Calculated properties

compound, functional, remark, log10 of the compensating charge density in cm⁻³
"niobium-doped WS₂ with a dopant concentration of 10^20 cm⁻³, grown at 1100 °C and anion share 0.9", VASP (PBEsol), an upper limit, 12
"Ge, doped with 10^19 cm⁻³ Ga, grown at 900 °C", our DFT code (r2SCAN), an upper limit, 12